Task: estimate the r2SCAN+rVV10 result for Sr2Ag4BiSb3 [P-4m2].
Answer: Sr 4d partial density of states at the Fermi level per eV per Sr atom 0.14, Ag 4d partial density of states at the Fermi level per eV per Ag atom 0.063, Bi 6s partial density of states at the Fermi level per eV per Bi atom 0.034, Bi 6p partial density of states at the Fermi level per eV per Bi atom 0.55, Sb 5s partial density of states at the Fermi level per eV per Sb atom 0.032 and Sb 5p partial density of states at the Fermi level per eV per Sb atom 0.37

Q: What does r2SCAN+rVV10 give for francium zinc americium selenide (FrZnAmSe<sub>3</sub>) [Cmcm]?
A: The Zn 3d partial density of states at the Fermi level per eV per Zn atom is 0.007, the Am 6d partial density of states at the Fermi level per eV per Am atom is 0.050, the Am 5f partial density of states at the Fermi level per eV per Am atom is 1.57 and the Se 4p partial density of states at the Fermi level per eV per Se atom is 0.21.